Calculated properties

compound, symmetry, case, theory, remark, result, observed
C49 TiSi2, Cmcm, -, SevenNet-0 (machine-learned potential), -, ΔE_f -0.60 eV atom⁻¹, TiSi2 (Fddd): formation enthalpy -0.62 eV/atom (298 K)
Ir, -, "(111) film, about 11 Å thick, with Pd for the outermost Ir", vdW-DF, -, vacuum work function 5.06 eV, -
luzonite-type Ga3InP4, P-43m, -, PBEsol+D3, -, ΔE_f -0.33 eV atom⁻¹, -
Zr5HfN6, C2/m, "(1 0 0) surface, slab thickness = 6.9 Å", DFT (PBE), "doubtful: the k-mesh, or the interpolation on it, may be too coarse", average DOS within approximately ±0.2 eV of the Fermi level 0.329 states/eV per atom, -